Computed values

Crystal; Space group; System; Functional; Result
orthorhombic SnPb3C2Ge2; Pmm2; under biaxial strain of +0.8% in the (001) plane; DFT-PBEsol; "D(E) averaged from about 0.2 eV below to about 0.2 eV above E_F 0.283 states/eV per atom; ΔE vs. the undeformed cell 0.812 meV/atom; avg. in-plane stress (+ = tension) 0.691 GPa"
Lu3AgGa2; P4/mmm; -; r²SCAN+D3(BJ); D(E) averaged from about 0.2 eV below to about 0.2 eV above E_F 0.569 states/eV per atom